Simulation summary

Task: estimate the DFT-HSE06 result for ordered In$_{0.6}$Ga$_{0.4}$P$_{0.4}$As$_{0.6}$ [R3m, No. 160].
Answer: calculated band gap 0.66 eV

Task: estimate the optB86b-vdW result for LaRhH6 [R-3m].
Answer: calculated band gap 1.91 eV

Task: estimate the HSE06+D3(BJ) result for β-ZrNBr.
Answer: calculated band gap 2.39 eV

Q: What does DFT-PBEsol give for InGa$_2$PAs$_2$ [P3m1, No. 156] (+1.5% equibiaxial strain in (0001)) (remark: doubtful: the gap is so narrow that the bands may be crossed or inverted)?
A: The calculated band gap is 0.07 eV.

Task: estimate the r²SCAN+rVV10 result for ordered Al$_{0.8}$In$_{0.2}$P$_{0.4}$Sb$_{0.6}$ [Imm2, No. 44] (uniaxial strain ∥ [001]: +0.75%).
Answer: calculated band gap 1.02 eV

Q: What does MN15 give for ordered Ba$_{0.5}$Sr$_{0.5}$AgO$_4$ [P1, No. 1]?
A: The calculated band gap is 4.10 eV.

Q: What does HISS give for Mn3Pt2Fe3 [R-3m] (at 3 GPa) (remark: not the ground state)?
A: The calculated band gap is 0.00 eV.

Q: What does HSE06@PBE give for monoclinic HfO2 [P21/c] (-1.5% biaxial strain in the (001) plane)?
A: The calculated band gap is 5.91 eV.
As measured, unstrained HfO2 (monoclinic, P21/c) has a band gap of 5.8 eV.

Q: What does TM give for Cu2HgSiSeTe3 [Cm] (+3% biaxial strain in the (100) plane) (remark: doubtful: the gap is so narrow that the bands may be crossed or inverted)?
A: The calculated band gap is 0.07 eV.

Q: What does rMS-RPBEl give for Ni$_2$Pt$_3$Fe$_2$ [Cm, No. 8]?
A: The calculated band gap is 0.00 eV.

Task: estimate the GW (G0W0 from r²SCAN) result for C$_5$H$_5$Br$_2$N [Pca2$_1$, No. 29] (pressure: 4.5 GPa).
Answer: calculated band gap 4.37 eV

Task: estimate the DFT-r2SCAN result for Mo$_3$W$_4$ [R$\bar{3}$m, No. 166] (+1.2% equibiaxial strain in (0001)).
Answer: calculated band gap 0.00 eV

Task: estimate the OFR2 result for Hg$_5$Cu$_4$Mn [P4/mmm, No. 123].
Answer: calculated band gap 0.00 eV

Task: estimate the HISS result for BiSb$_3$Se$_3$ [R$\bar{3}$m, No. 166] (fixed BiSb$_3$Te$_3$ cell).
Answer: calculated band gap 0.00 eV

Task: estimate the r²SCAN0 result for rhombohedral BiFeO3 [R3c] (+3.6% shear strain between [1-100] and [11-20]).
Answer: calculated band gap 4.77 eV

Task: estimate the DFT-HSE06 result for Mn$_6$Te$_5$S [R3, No. 146] (uniaxial strain ∥ [11$\bar{2}$0]: -0.8%).
Answer: calculated band gap 1.61 eV

Task: estimate the GW (G0W0 from r²SCAN) result for C$_{14}$H$_4$S$_{12}$ [P2$_1$, No. 4] (-2.4% strain along [100], no Poisson relaxation).
Answer: calculated band gap 2.92 eV

Q: What does TPSSh give for Pt5S8Se2 [P-3m1]?
A: The calculated band gap is 1.05 eV.

Task: estimate the DFT (LDA) result for cinnabar (HgS) [P3$_2$21, No. 154] (+1.5% equibiaxial strain in (11$\bar{2}$0)).
Answer: calculated band gap 1.56 eV
Experimentally, unstrained HgS (red, P3121) has a band gap of 2.07 eV.

Q: What does DFT-HSE06 give for Ta6VCrMn8 [I4/mmm]?
A: The calculated band gap is 0.00 eV.

Q: What does OFR2 give for Al$_3$Cu$_3$MoNb [Pmm2, No. 25] (uniaxial strain ∥ [001]: +1.2%)?
A: The calculated band gap is 0.00 eV.

Q: What does DFT-HSE06 give for In$_4$AuNi [P4/mmm, No. 123]?
A: The calculated band gap is 0.00 eV.

Q: What does DFT-PBEsol give for InCoLa$_3$S$_7$ [P6$_3$, No. 173] (without spin polarization)?
A: The calculated band gap is 0.00 eV.

Q: What does DFT-HSE06 give for Hf2MnPt9 [P4/mmm]?
A: The calculated band gap is 0.00 eV.